{"formula": "AgPdIrO6", "sg": "P-31c, trigonal", "xc": "r²SCAN", "formation energy from the elements [eV per atom]": -0.5}
{"formula": "AgCuFe2O4", "sg": "P-6m2, hexagonal", "xc": "r2SCAN+U", "formation energy from the elements [eV per atom]": -1.2}
{"formula": "CeRhSb", "sg": "F-43m, cubic", "xc": "r²SCAN", "formation energy from the elements [eV per atom]": -1.1}
{"formula": "C10H7N3S2", "sg": "P21/m", "xc": "r2SCAN+rVV10", "formation energy from the elements [eV per atom]": 0.1}
{"formula": "Na5CuO2Te", "sg": "P4/mmm, tetragonal", "xc": "r²SCAN", "formation energy from the elements [eV per atom]": -1.2}
{"formula": "C24H22O12P4Rb2", "sg": "P-1", "xc": "r2SCAN+rVV10", "formation energy from the elements [eV per atom]": -0.7}
{"formula": "MnNbTe5", "sg": "P2_1/m, monoclinic", "xc": "r2SCAN+rVV10", "formation energy from the elements [eV per atom]": -0.4}
{"formula": "SrCu4Al2", "sg": "I4/mcm, tetragonal", "xc": "r²SCAN", "formation energy from the elements [eV per atom]": -0.2}
{"formula": "monoclinic Cr5Te8", "xc": "r2SCAN+rVV10", "formation energy from the elements [eV per atom]": -0.4}
{"formula": "NaCa2PuTe4", "sg": "P2/m, monoclinic", "xc": "r2SCAN+rVV10", "formation energy from the elements [eV per atom]": -1.6}
{"formula": "DyNi12B6", "sg": "R-3m, rhombohedral", "xc": "r²SCAN", "formation energy from the elements [eV per atom]": -0.4}
{"formula": "Ti5Ru6Sb", "sg": "Immm, orthorhombic", "xc": "r²SCAN", "formation energy from the elements [eV per atom]": -0.7}
{"formula": "Co2PdTe6", "sg": "P-31m, trigonal", "xc": "r2SCAN+rVV10", "formation energy from the elements [eV per atom]": -0.2}
{"formula": "La3Au5Zn6", "sg": "Immm, orthorhombic", "xc": "r²SCAN", "formation energy from the elements [eV per atom]": -0.6}
{"formula": "ZrRh2Ag", "sg": "P4/mmm, tetragonal", "xc": "r²SCAN", "formation energy from the elements [eV per atom]": -0.5}
{"formula": "C10H13N3O3", "sg": "P2_1, monoclinic", "xc": "r2SCAN+rVV10", "formation energy from the elements [eV per atom]": -0.2}